{"formula": "gas-phase reaction e + W(OH) → W⁺ + OH + 2e", "xc": "r²SCAN-D4//ωB97X-D3(BJ)", "remark": "not checked against measurements; a ground state's spin is unsure", "thermochemical threshold E_th(0 K) [eV]": 11.94}
{"formula": "gas-phase dissociation Ru(tBu-dad)⁺ → Ru + tBu-dad⁺", "case": "tBu-dad: 1,4-di-tert-butyl-1,4-diazabutadiene", "xc": "ωB97M-V//ωB97X-D3(BJ)", "remark": "not checked against measurements; an atom's spin-orbit lowering may be too small", "reaction energy for dissociation at 0 K [eV]": 5.46}
{"formula": "hydroxylated monoclinic ZrO2(-111), with 4.5 bridging OH per nm²", "case": "reaction O-H* + Ru(tmm)(CO)3 → O-Ru(CO)3(tmm·H)* (Ru(tmm)(CO)3 = tricarbonyl(trimethylenemethane)ruthenium) at a full inhibitor layer of trimethoxy(propyl)silane (bound by Si(nPr)(OMe)3 + H* → SiC5H13O2* + CH4O; 2.3 per nm²), 1.33 nm² cell, gas at 10 Pa", "xc": "transition-state theory on optB88-vdW//r²SCAN+rVV10", "remark": "not checked against measurements; from a constrained structure, not a true saddle; the final products' energy is unknown; with estimated vibrations", "log10 of the net rate per site in s⁻¹ at 150 °C, ignoring competing reactions": -37.3, "log10 of the net rate per site in s⁻¹ at 250 °C, ignoring competing reactions": -30.3, "log10 of the net rate per site in s⁻¹ at 350 °C, ignoring competing reactions": -25.5}
{"formula": "gaseous PtOCl2", "case": "name: dichlorooxoplatinum", "xc": "ωB97M-V//ωB97X-D3(BJ)", "remark": "a ground state's spin is unsure", "anion relaxation energy (E_relaxed − E_neutral geometry) [eV]": -0.19}
{"formula": "bare W(110) surface", "case": "reaction AlMe3 → C3H8Al* + H* (by C-H scission; AlMe3 = trimethylaluminium) at a full inhibitor layer of acetic acid (bound by AcOH → C2H3O2* + ½ H2; 7.4 per nm²), less one molecule per cell,, cell footprint 1.48 nm², gas pressure set to 10 Pa", "xc": "transition-state theory on optB88-vdW//r²SCAN+rVV10", "remark": "not checked against measurements; assumes that the H is carried off; the inhibitors move aside, over an unknown barrier; with estimated vibrations", "log10 of the net rate per site in s⁻¹ at 150 °C, ignoring competing reactions": -8.8, "log10 of the net rate per site in s⁻¹ at 250 °C, ignoring competing reactions": -7.5, "log10 of the net rate per site in s⁻¹ at 350 °C, ignoring competing reactions": -6.6}
{"formula": "Ru(0001) with a terrace F coverage of 4.0 nm⁻²", "case": "etch step *RuO + *F → RuOF(g) (the Ru is an adatom, and takes F from the terrace), 1.01 nm² slab cell", "xc": "RPBE//r²SCAN+rVV10", "remark": "not checked against measurements; a structure isn't fully relaxed; its electronic state is in doubt; the open-shell product is less sure", "product desorption energy [eV]": 3.13, "product desorption energy from the most stable adsorption geometry found [eV]": 3.76}
{"formula": "oxygen vacancy near the a-Al2O3/a-SiO2 interface", "case": "z = 3.0 Å into a-SiO2 (z = 0 at interface 2), bonding neighbors: 2 Si", "xc": "HSE", "remark": "one site in one model; this method missed its lab check", "isotropic hyperfine coupling constant A_iso of the 29Si nucleus with the most spin density, charge state +1 [MHz]": -1248.2}
{"formula": "Si(100)-(2×1), with one F on each dimer atom", "case": "Zr atom (in Cl3Zr; bonded to 3 Cl, and to 3 F of the surface) of reacted ZrCl4 (split into Cl3FZr (with F from the slab, on F) and Cl (on Si)), coverage 0.85 per nm²", "xc": "PBEsol ΔSCF on r²SCAN+rVV10 geometries", "remark": "its lab check passed, but had no case like this; its calibration, in a metal, may not carry over; other products may be lower; less sure, as electrons probably drifted into a level that the hole pulls down; less sure for a transition metal in a compound", "Zr 3d5/2 XPS binding energy referred to the vacuum level of the surface before adsorption and calibrated to a single measured peak [eV]": 188.03}
{"formula": "aqueous conversion of [Ba(H2PO4)(H2O)8]⁺ (capped square antiprismatic, singlet, ligand bound by 1 phosphoryl O, protonated at phosphoryl O ×2) to [Ba(H2PO4)(H2O)8]⁺ (tricapped trigonal prismatic, singlet, ligand bound by 1 phosphoryl OH, protonated at coordinated phosphoryl O and phosphoryl O)", "case": "ligand, in any protonation state: phosphate", "xc": "ωB97M-V/SMD//B3LYP-D4 with 12 explicit outer waters and a learned potential's vibrations", "remark": "not checked against measurements; unsure by about 10 kJ/mol", "standard free energy change ΔG° at 25 °C [kJ mol⁻¹]": 14.0}
{"formula": "Si3Ge (P-4m2) with B on 2.08% of the Si sites (7.5×10²⁰ cm⁻³)", "case": "ordered alloy, periodic array of neutral dopants, site beside 4 Si, at the undoped r2SCAN lattice, site symmetry -42m, no spin-orbit coupling", "xc": "TASK on r²SCAN geometries", "remark": "the same calculation in HSE06 missed its lab check; another form is close in energy, and other methods may prefer it", "plasma effective mass of holes (undoped host, rigid bands, same carrier density) [m_e]": 0.315, "bare plasma frequency ω_p of the pristine host under rigid-band p-type doping to the same carrier density [eV]": 1.82}
{"formula": "wurtzite GaN", "case": "interstitial Ti, charge +3, spin 1/2, about Cs symmetry, nucleus: Ga with 4 N at 1.83 to 2.21 Å, 1 Ti at 2.46 Å and 3 Ga at 2.63 to 2.72 Å, 2.46 Å from the atom with the most spin", "xc": "HSE", "remark": "the isotropic part lacks core polarization", "⁶⁹Ga isotropic hyperfine coupling [MHz]": -36.2, "anisotropic part (A∥ − a_iso)/2 of the ⁶⁹Ga hyperfine interaction [MHz]": 11.9}
{"formula": "pristine W(110) against a methylated amorphous SiO2 model of SiOCH bearing 2.8 Si-CH3 and 1.4 OH groups per nm²", "case": "initial uptake of tetrakis(dimethylamido)hafnium after the inhibitor acetic acid (100 Pa; a full layer wherever it stays), 10 Pa precursor partial pressure", "xc": "transition-state theory on rev-vdW-DF2//r²SCAN+rVV10 (no better than guessing on published processes)", "remark": "this method missed its lab check on sticking probabilities; first steps on ideal surfaces, not a film's selectivity; one patch of a glass that a learned potential made; the slab may have a lower form; this approach missed its lab check on selectivity; uptake on SiOCH is rough; uptake on W(110) is rough", "log10 of the uptake rate ratio of W(110) to SiOCH at 150 °C": -30.1, "log10 of the uptake rate ratio of W(110) to SiOCH at 250 °C": -24.6, "log10 of the uptake rate ratio of W(110) to SiOCH at 350 °C": -20.9}